Compound & Method & Remark & Formation energy of the Au vacancy [eV] & Formation energy of the Au self-interstitial [eV] \\
\hline
Au self-diffusion along the Σ5 (310)[001] symmetrical tilt grain boundary in face-centred cubic Au & GGA-PBEsol & the same calculation in r2SCAN missed its lab check & 0.14 & 0.90 \\